Computed values

[DFT-HSE06] monoclinic Ba2YS3(010) surface in C2/m, 18.9 Å thin film: computed band gap Eg = 0.00 eV
[r2SCAN+rVV10] tetragonal BaSrMnO4 in I4mm, strontium-site lanthanum, substituted fraction x = 1/4: net spin magnetisation per cell = 1 μ_B, maximum atom-resolved spin moment = 3.031 μ_B
[DFT-HSE06] geikielite (MgTiO3) in R-3, Pd substituting for Mg, 1 in 8: computed maximum bandgap in the neighbourhood of the Fermi energy = 2.900 eV, computed energy gap between occupied and unoccupied states = 2.900 eV, net spin magnetisation per cell = 2 μ_B, maximum atom-resolved spin moment = 1.374 μ_B; vs experimental value: undoped MgTiO3 (geikielite, R-3): band gap = 3.7 eV
[DFT-HSE06] tetragonal Pt2AuZn3(110) surface in P4/mmm, 8.0 Å thin film (remark: doubtful: it includes the strain energy of another functional's geometry): γ_surf = 1.42 J/m2
[DFT-r2SCAN] tetragonal ScV4Ru5(110) surface in P4/mmm, 8.5 Å thin film: E_vac − EF = 4.50 eV
[SevenNet-l3i5 (machine-learned potential)] monoclinic ordered Hf0.5Ti0.5O2 in P2_1, neutral hafnium vacancy, 24-atom supercell, referenced to the pure elements: energy of formation = 14.65 eV
[r2SCAN+D3(BJ)] ZnVO3 in Pnma, (100) surface, 7.7 Å film: magnetic moment = 0.20 μB per atom
[DFT-HSE06] monoclinic CdSnAsSb(010) surface in Cc, 9.0 Å thin film: computed band gap Eg = 1.03 eV
[DFT-r2SCAN] tetragonal CrPd12Sn3 in P4/mmm, tin-site indium (site 1 of 2), substituted fraction x = 1/6: lattice constant a = 3.989 angstrom, unit-cell parameter c = 15.79 angstrom, average nearest-neighbor distance at the 12-coordinate dopant site = 2.832 angstrom, volume change per atom = -0.085 %
[B3LYP] rhombohedral GaAl3P3Sb in R3m: bulk modulus B = 72 GPa
[GAM] monoclinic NbRh(001) surface in P2_1/m, 9.7 Å thin film: E_vac − EF = 3.94 eV
[r2SCAN+D3(BJ)-ATM] RbGeFBr2 in P21/m, In substituting for Ge, 1 in 6: net spin magnetisation per cell = 1 μ_B, maximum atom-resolved spin moment = 0.135 μ_B
[DFT-r2SCAN] MnAu5Cu6 in Immm, (001) surface, 5.9 Å film: magnetic moment = 0.36 μB per atom
[r2SCAN+D3(BJ)-ATM] Zr5TaZn4 in P4/mmm, neutral Zr vacancy (site 1 of 3), 40-atom cell, from the pure elements (remark: doubtful: it includes the strain energy of another functional's geometry): energy of formation = 2.50 eV
[DFT (LDA)] AmSb in R-3m, Ga substituting for Sb, 1 in 14: net spin magnetisation per cell = 0.000 μ_B, maximum atom-resolved spin moment = 6.161 μ_B
[TM] orthorhombic CaPtH4(110) surface in Immm, 12.0 Å thin film: ionization potential = 5.67 eV
[DFT-r2SCAN] hexagonal TiNbMo2N4 in P-6m2: electronic density of states near the Fermi level (within about 0.2 eV) = 0.401 states/eV per atom
[DFT-r2SCAN] orthorhombic MgCdZnSe3 in Imm2: hole effective mass (harmonic mean over directions) = 0.391 m_0
[AK13] cryolite-type Na3VF6: maximum atom-resolved spin moment = 1.934 μ_B
[r2SCAN+rVV10] monoclinic Na3Mn2SbO6 in C2/m, manganese-site zinc, substituted fraction x = 1/6: ΔE_sub = 0.70 eV
[DFT-PBEsol] orthorhombic FrNa2Bi in Pmmn: electronic density of states near the Fermi level (within about 0.2 eV) = 0.174 states/eV per atom, shear modulus (VRH average) = 5.91 GPa, E_VRH = 15.14 GPa, polycrystalline Poisson's ratio ν (Hill average) = 0.281, longitudinal wave speed cL in a polycrystal = 1.997 km/s, isotropic aggregate VS = 1.101 km/s
[DFT-HSE06] tetragonal YTi2Rh2 in I4/mmm: electronic density of states near the Fermi level (within about 0.4 eV) = 0.733 states/eV per atom
[r2SCAN+D3(BJ)] 1T-HfTe2 in P-3m1: electronic density of states near the Fermi level (within about 0.4 eV) = 0.192 states/eV per atom
[DFT-PBEsol] monoclinic Ga3AlN2As2 in Pm, neutral aluminum on the arsenic site (next to 4 Ga), calculated in a cell of 32 atoms: electronic density of states near the Fermi level (within about 0.4 eV) = 0.134 states/eV per atom
[DFT (LDA)] trigonal Pt2In3(10-10) surface in P-3m1, 7.9 Å thin film: E_vac − EF = 4.56 eV
[BEEF-vdW] monoclinic PdCuP2O7 in C2, neutral krypton interstitial defect, calculated in a cell of 33 atoms (remark: not the ground state): electronic density of states near the Fermi level (within about 0.4 eV) = 0.362 states/eV per atom, near-EF spin polarization = -6.55 %, net spin magnetisation per cell = 1.694 μ_B, maximum atom-resolved spin moment = 0.578 μ_B
[DFT-r2SCAN] tetragonal Au4In in I4/m: ΔEf = -0.11 eV/atom
[optB88-vdW] tetragonal Hf2IrNi3Si4 in P-4m2, nickel-site cobalt (8-fold site), substituted fraction x = 1/12 (remark: doubtful: it includes the strain energy of another functional's geometry): ΔE_sub = -0.19 eV
[r2SCAN+SOC] hexagonal YCuP(11-20) surface in P-6m2, 11.7 Å thin film: γ_surf = 1.60 J/m2
[PBEsol+DMFT] spinel MgTi2O4: maximum PM-phase persistent d-shell moment = 0.406 μ_B, largest instantaneous d-shell magnetic moment = 1.347 μ_B
[DFT-r2SCAN] Sr2Ag4ZnAl3 in P-4m2, Tl substituting for Al (4-fold site), 1 in 12: lattice constant a = 4.581 angstrom, unit-cell parameter c = 10.62 angstrom, average nearest-neighbor distance at the 4-coordinate dopant site = 2.826 angstrom, volume change per atom = 1.261 %
[DFT-r2SCAN] monoclinic RhCuSe4(100) surface in P2/m, 19.2 Å thin film: E_vac − EF = 5.97 eV